Computed values

With r2SCAN+rVV10, we obtain for MgBi2 [P4/nmm] an optical dielectric constant (real part, 633 nm) of -6.1 and an ε_2 at 633 nm of 8.7. With r2SCAN+rVV10, we obtain for monoclinic NH₄SbO₂ [P2₁/c] a ΔE_hull of 0.0 meV per atom, an E_coh per atom of 3.67 eV per atom, a D_calc of 3.59 g/cm^3 and a spin-orbit-corrected formation energy per atom of -0.838 eV per atom. With r²SCAN, we obtain for hexagonal CsK₂O₆ [P6/mmm] a separation of the two highest valence bands in the VBM spin channel of 0.09 eV. With r2SCAN+U shifted to the HSE06 gap, we obtain for monoclinic NiCaGe₂O₆ [P2₁/c] a static index of refraction (electronic only) of 1.84, a clamped-ion dielectric permittivity ε(∞) of 3.39, a n at 589 nm of 1.87, a long-wavelength refractive-index anisotropy of 0.028, a 589 nm birefringence of 0.030 and a V_d of 43.